Calculated properties

Formula; Space group; Theory; Result
Hf4BN3; Pm-3m; PBEsol; "λe-ph 0.513; electron mean free path (EMFP) at 300 K 7.502 nm"
Ca3SeO6; R-3; TM; volume 12 Å^3/atom
CoRhSi4; I422; LDA; volume 13 Å^3/atom
AuCN; P6mm; rVV10; lowest q = 0 optical phonon frequency ν_opt (minus sign if imaginary) 222.3 1/cm